Simulation summary

Si1−xGex (x = 0.25)/Si1−xGex (x = 0.40625) heterojunction on Si0.65625Ge0.34375(001)
functional: HSE06 with spin–orbit coupling
conduction-band offset (Si0.59375Ge0.40625 minus Si0.75Ge0.25): 0.141 eV
valence-band offset (Si0.75Ge0.25 minus Si0.59375Ge0.40625): -0.124 eV
calculated Eg(Si0.75Ge0.25): 0.967 eV
calculated Eg(Si0.59375Ge0.40625): 0.984 eV

β-(AlxGa1−x)2O3 (x = 0.125)/β-Al0.75In0.5Ga0.75O3 heterojunction on β-Ga2O3(−201)
functional: a dielectric-dependent hybrid with spin–orbit coupling
conduction-band offset (β-Al0.75In0.5Ga0.75O3 minus β-Al0.25Ga1.75O3): 0.0440 eV
calculated Eg(β-Al0.25Ga1.75O3): 5.25 eV
calculated Eg(β-Al0.75In0.5Ga0.75O3): 4.97 eV

In0.0625Ga0.9375As0.75P0.25/In0.4375Al0.5Ga0.0625As heterojunction on In0.375Al0.625As(001)
functional: HSE06 with spin–orbit coupling
conduction-band offset (In0.4375Al0.5Ga0.0625As minus In0.0625Ga0.9375As0.75P0.25): 0.155 eV
valence-band offset (In0.0625Ga0.9375As0.75P0.25 minus In0.4375Al0.5Ga0.0625As): 0.337 eV
calculated Eg(In0.0625Ga0.9375As0.75P0.25): 0.978 eV
calculated Eg(In0.4375Al0.5Ga0.0625As): 1.47 eV

HgxMg1−xS (x = 0.6875)/Hg0.5625Zn0.25Mg0.1875S heterojunction on MgS0.3125Se0.6875(001)
functional: HSE06 with spin–orbit coupling
conduction-band offset (Hg0.5625Zn0.25Mg0.1875S minus Hg0.6875Mg0.3125S): 0.149 eV
valence-band offset (Hg0.6875Mg0.3125S minus Hg0.5625Zn0.25Mg0.1875S): -0.000802 eV
calculated Eg(Hg0.6875Mg0.3125S): 1.33 eV
calculated Eg(Hg0.5625Zn0.25Mg0.1875S): 1.48 eV

Si1−xGex (x = 0.59375)/Si1−xGex (x = 0.4375) heterojunction on Ge(001)
functional: HSE06 with spin–orbit coupling
conduction-band offset (Si0.5625Ge0.4375 minus Si0.40625Ge0.59375): -0.151 eV
valence-band offset (Si0.40625Ge0.59375 minus Si0.5625Ge0.4375): 0.0800 eV
calculated Eg(Si0.40625Ge0.59375): 0.710 eV
calculated Eg(Si0.5625Ge0.4375): 0.640 eV

Zn0.625Cd0.375S0.4375Se0.5625/Zn0.625Cd0.375S0.4375Se0.375Te0.1875 heterojunction on Zn0.625Cd0.375S0.4375Se0.375Te0.1875(001)
functional: HSE06 with spin–orbit coupling
conduction-band offset (Zn0.625Cd0.375S0.4375Se0.375Te0.1875 minus Zn0.625Cd0.375S0.4375Se0.5625): 0.0664 eV
valence-band offset (Zn0.625Cd0.375S0.4375Se0.5625 minus Zn0.625Cd0.375S0.4375Se0.375Te0.1875): -0.343 eV
calculated Eg(Zn0.625Cd0.375S0.4375Se0.5625): 2.10 eV
calculated Eg(Zn0.625Cd0.375S0.4375Se0.375Te0.1875): 1.82 eV

GaAs1−xPx (x = 0.5625)/In0.0625Al0.9375As0.0625P0.9375 heterojunction on In0.0625Al0.9375P(001)
functional: HSE06 with spin–orbit coupling
conduction-band offset (In0.0625Al0.9375As0.0625P0.9375 minus GaAs0.4375P0.5625): -0.562 eV
valence-band offset (GaAs0.4375P0.5625 minus In0.0625Al0.9375As0.0625P0.9375): 0.793 eV
calculated Eg(GaAs0.4375P0.5625): 1.97 eV
calculated Eg(In0.0625Al0.9375As0.0625P0.9375): 2.20 eV

GaAs0.6875Sb0.3125/AlAs0.9375Sb0.0625 on AlAs0.75Sb0.25(001)
functional: HSE06 with spin–orbit coupling
conduction-band offset (AlAs0.9375Sb0.0625 minus GaAs0.6875Sb0.3125): 0.169 eV
valence-band offset (GaAs0.6875Sb0.3125 minus AlAs0.9375Sb0.0625): 0.727 eV
calculated Eg(GaAs0.6875Sb0.3125): 0.821 eV
calculated Eg(AlAs0.9375Sb0.0625): 1.72 eV

In0.375Al0.4375Ga0.1875Sb/AlxGa1−xSb (x = 0.8125) heterojunction on In0.3125Ga0.6875Sb(001)
functional: HSE06 with spin–orbit coupling
conduction-band offset (Al0.8125Ga0.1875Sb minus In0.375Al0.4375Ga0.1875Sb): 0.193 eV
valence-band offset (In0.375Al0.4375Ga0.1875Sb minus Al0.8125Ga0.1875Sb): 0.169 eV
calculated Eg(In0.375Al0.4375Ga0.1875Sb): 0.919 eV
calculated Eg(Al0.8125Ga0.1875Sb): 1.28 eV

In0.1875Al0.125Ga0.6875As/In0.6875Ga0.3125As0.125P0.875 on GaAs(001)
functional: HSE06 with spin–orbit coupling
conduction-band offset (In0.6875Ga0.3125As0.125P0.875 minus In0.1875Al0.125Ga0.6875As): -0.0230 eV
valence-band offset (In0.1875Al0.125Ga0.6875As minus In0.6875Ga0.3125As0.125P0.875): 0.300 eV
calculated Eg(In0.1875Al0.125Ga0.6875As): 1.23 eV
calculated Eg(In0.6875Ga0.3125As0.125P0.875): 1.51 eV

InxGa1−xAs (x = 0.4375)/InxAl1−xP (x = 0.6875) heterojunction on In0.5625Ga0.4375P(001)
functional: HSE06 with spin–orbit coupling
conduction-band offset (In0.6875Al0.3125P minus In0.4375Ga0.5625As): 0.656 eV
valence-band offset (In0.4375Ga0.5625As minus In0.6875Al0.3125P): 0.695 eV
calculated Eg(In0.4375Ga0.5625As): 0.773 eV
calculated Eg(In0.6875Al0.3125P): 2.12 eV

InxGa1−xAs (x = 0.6875)/InxAl1−xAs (x = 0.6875) heterojunction on In0.75Al0.25P(001)
functional: HSE06 with spin–orbit coupling
conduction-band offset (In0.6875Al0.3125As minus In0.6875Ga0.3125As): 0.373 eV
valence-band offset (In0.6875Ga0.3125As minus In0.6875Al0.3125As): 0.156 eV
calculated Eg(In0.6875Ga0.3125As): 0.501 eV
calculated Eg(In0.6875Al0.3125As): 1.03 eV